r²SCAN run on O vacancy near the amorphous SiO₂/β-Ga₂O₃(010) interface, at a depth of 1.5 Å in amorphous SiO₂ from interface 1, 2-fold coordinated by Si (remark: one site in one model; a metastable level in HSE06; includes a wider rearrangement of the stack; the same calculation in HSE06 missed its lab check) finished: ε(+2/+1) − E_VBM(β-Ga₂O₃) = 2.00 eV, ε(+1/0) − E_VBM(β-Ga₂O₃) = 0.10 eV
HSE run on O vacancy with added S near the interface of amorphous Al₂O₃ on β-Ga₂O₃(-201), in the amorphous Al₂O₃, 1.1 Å away from interface 1 (remark: one site in one model; includes a wider rearrangement of the stack; this method missed its lab check) finished: ε(+2/0) − E_VBM(β-Ga₂O₃) = 2.10 eV